## triclinic SiTeS₄ in P-1, No. 2
r²SCAN+rVV10 results
volume: 27 Å³/atom

## monoclinic Li₅MgMn₂N₃S in Pc, No. 7
r2SCAN results
bulk modulus: 73 GPa